## CdIn5 (No. 123)
r2SCAN results
formation enthalpy: 0.01 eV per atom

## Pb2CdSn3Se6 (No. 12)
BLYP results
formation enthalpy: -0.49 eV per atom

## In4BP4Bi (No. 44)
HSE06 results
formation enthalpy: 0.04 eV per atom

## ordered Ba0.5Sr0.5Si2 (No. 216)
r2SCAN+D3(BJ) results
formation enthalpy: -0.24 eV per atom

## CaScTaPt2 (No. 119)
optB88-vdW results
formation enthalpy: -0.83 eV per atom

## LaLuCu2O2Te2 (P4mm)
MACE-MPA-0 (machine-learned potential) results
formation enthalpy: -1.90 eV per atom

## Cd2PbS2Te (No. 44)
mBEEF results
formation enthalpy: -0.56 eV per atom

## chalcopyrite magnesium silicon phosphide
PET-MAD-S 1.6+D3(BJ) (machine-learned potential) results
formation enthalpy: -0.53 eV per atom

## ordered MgSn0.5Ge0.5As2 (No. 82)
MACE-MPA-0 (machine-learned potential) results
formation enthalpy: -0.29 eV per atom

## In3GaSe4 (R3m)
r2SCAN+D3(BJ) results
formation enthalpy: -0.65 eV per atom

## Ca2CdSi (No. 225)
vdW-DF-cx results
formation enthalpy: -0.43 eV per atom

## CoNi3Al8 (No. 221)
HSE06 results
formation enthalpy: -0.38 eV per atom

## Sr4Ir2Pt2C3N (No. 69)
r2SCAN results
formation enthalpy: -0.45 eV per atom

## ordered Cd0.8Hg0.2Se0.4Te0.6 (No. 160)
optB88-vdW results
remark: doubtful: it includes the strain energy of another functional's geometry
formation enthalpy: -0.39 eV per atom

## Mg2Ga3 (No. 166)
r2SCAN results
formation enthalpy: -0.06 eV per atom

## ordered Zr0.5Ti0.5V2Mo3 (No. 12)
HSE06 results
formation enthalpy: -0.01 eV per atom